DFT results

PET-MAD-S 1.6 (machine-learned potential) gives tetragonal ordered Sc0.5In0.5N in P4/mmm a ΔHf of -1.05 eV per atom.

PBE+D3(BJ) predicts that hexagonal AlBNSb in P-6m2 has a ΔHf of 0.33 eV per atom.